Simulation summary

With DFT-PBEsol, we obtain for the band of the Si-H stretch of SiH bonded to three Si (one mode per cell) at the reacting site before the step Si-H* + HfCl4 → Si-HfCl3* + HCl on H/Si(100)-(2×1) at 1 ML coverage (one H on each dimerized Si) (1.2 nm² cell) a band position (harmonic approximation) of 2095 1/cm.
With r2SCAN+rVV10, we obtain for the band of the twist of CH2 bonded to C and Si (mixed with the rock of CH3 bonded to C; the higher in wavenumber of 2 such; one mode per cell) at the reacting site after the step O-H* + Si(nPr)Cl3 → O-Si(nPr)Cl2* + HCl on amorphous SiO2 with 4.1 OH per nm² (1.5 nm² cell) (remark: such values missed their lab check in r2SCAN+rVV10; one small patch, and a learned potential made the glass; the product may have lower forms) a band position (harmonic approximation) of 1229 1/cm and a harmonic wavenumber after deuteration (H → D) of 1001 1/cm.